Simulation summary

Formula & Symmetry & System & Functional & Remark & Result \\
\hline
Ti2Nb2C3 & I4/mmm, tetragonal & - & r²SCAN & - & formation energy -0.79 eV/atom \\
Y2ZnFe3 & R-3m, rhombohedral & - & HSE06 & doubtful & formation energy 0.00 eV/atom \\
GaBN2 & Pmc21, orthorhombic & - & PET-MAD-S 1.6 (machine-learned potential) & - & average lattice thermal conductivity at 300 K 69.86 W/m-K; directionally averaged lattice thermal conductivity at 300 K without isotope scattering 75.15 W/m-K \\
RbLi2F3 & I4/mmm, tetragonal & - & PET-MAD-S 1.6+D3(BJ) (machine-learned potential) & - & atomic volume 11.9 Å^3/atom \\
AgMn2GaTe4 & I-42m, tetragonal & - & GGA-PBEsol & - & electron band mass 0.74 m0 \\
Ni3In & Pm-3m & -2.4% uniaxial strain along [001] & LDA & - & magnetic moment 0.16 μ_B/atom \\
CuTlGeS4 & I-4 & - & TASK & - & directional harmonic mean hole mass ⟨1/mh*⟩⁻¹ 0.505 m0 \\
V3WAl2C2 & P3m1 & - & HSE06 & - & D(E) averaged from about 0.2 eV below to about 0.2 eV above EF 0.413 states/eV per atom \\